DFT results

non-crystalline HfO2 with 6.7 F atoms per square nanometre, ligand transfer F* + SOCl2 → Cl* + SOFCl, which hands Cl to a top Hf atom (originally bonded to 5 F and 1 O), 1.19 nm² supercell / r2SCAN+rVV10 (remark: one patch of a glass that a learned potential made; the surface is metastable, as it has a lower form) / Bader charge on the reacting Hf atom in the transition state: 2.79 e / Bader charge on the reacting F atom in the transition state: -0.71 e / Bader charge on the reacting S atom in the transition state: 1.86 e / Bader charge on the reacting Cl atom in the transition state: -0.48 e
bare Cu(111), reaction HfCp2Cl2 → Hf(C5H5)2Cl* + Cl* (HfCp2Cl2 = dichlorobis(cyclopentadienyl)hafnium), 0.88 nm² cell / r2SCAN+rVV10 / Bader charge on the reacting Hf atom in the transition state: 2.06 e / Bader charge on the reacting Cl atom in the transition state: -0.63 e
α-cristobalite SiO2(101) with single silanols (one OH per surface Si) at 4.9 per nm², reaction O-HfCl(OH)2* + H2O → O-Hf(OH)3* + HCl (co-reactant's ligand exchange; following O-H* + HfCl4 → O-HfCl3* + HCl and then O-HfCl3* + H2O → O-HfCl2(OH)* + HCl and then O-HfCl2(OH)* + H2O → O-HfCl(OH)2* + HCl; the grafted Hf is bonded to one O and one OH of the surface), 1.63 nm² supercell / r2SCAN+rVV10 (remark: the saddle may be that of another motion) / Bader charge on the reacting Hf atom in the transition state: 2.72 e / Bader charge on the reacting Cl atom in the transition state: -0.48 e / Bader charge on the reacting O atom in the transition state: -1.25 e / Bader charge on the reacting H atom in the transition state: 0.42 e
bare W(110), reaction HfCp(NMe2)3 → Hf(C5H5)(NMe2)2* + NMe2* (HfCp(NMe2)3 = (cyclopentadienyl)tris(dimethylamido)hafnium), 1.13 nm² cell / r2SCAN+rVV10 (remark: crowded by its periodic images) / Bader charge on the reacting Hf atom in the transition state: 2.00 e / Bader charge on the reacting N atom in the transition state: -1.21 e
β-Si3N4(0001) with mixed NH2 (6.0 per nm²) and NH (6.0 per nm²) termination, reaction N-Hf(NH2)2(NEtMe)* + NH3 → N-Hf(NH2)3* + HNEtMe (co-reactant's ligand exchange; following N-H* + Hf(NEtMe)4 → N-Hf(NEtMe)3* + HNEtMe and then N-Hf(NEtMe)3* + NH3 → N-Hf(NH2)(NEtMe)2* + HNEtMe and then N-Hf(NH2)(NEtMe)2* + NH3 → N-Hf(NH2)2(NEtMe)* + HNEtMe; the grafted Hf is bonded to one NH and one NH2 of the surface), 1.50 nm² supercell / r2SCAN+rVV10 / Bader charge on the reacting Hf atom in the transition state: 2.54 e / Bader charge on the reacting H atom in the transition state: 0.49 e
clean (0001) surface of ruthenium, reaction HfCl4 → HfCl3* + Cl* at a full inhibitor layer of isopropanol (bound by iPrOH → C3H7O* + ½ H2; 3.8 per nm²), surface cell area 1.57 nm² / r2SCAN+rVV10 (remark: the inhibitors move aside, over an unknown barrier) / Bader charge on the reacting Hf atom in the transition state: 2.20 e / Bader charge on the reacting Cl atom in the transition state: -0.60 e